Task: estimate the HSE03 result for Fe4ZnGa3 in R-3m.
Answer: calculated energy band gap 0.00 eV

Q: What does LDA (VWN) give for ScTiNi2 in P4/mmm?
A: The density of states N(E) averaged over approximately E_F ± 0.2 eV is 1.047 states/eV per atom and the average band velocity magnitude at E_F is 3.167 10⁵ m/s.

Q: What does HSE06 give for CoAu2In in Pmmm?
A: The calculated energy band gap is 0.00 eV.

Task: estimate the MACE-MPA-0 (machine-learned potential) result for BaCd2 in Imma.
Answer: G_VRH 10.96 GPa, Young's modulus (Voigt–Reuss–Hill average) 28.15 GPa, Voigt-Reuss-Hill Poisson ratio ν_VRH 0.284, longitudinal wave velocity of the polycrystalline aggregate 2.449 km/s, transverse wave speed c_T in a polycrystalline solid 1.345 km/s and Θ_D (elastic) 139.0 K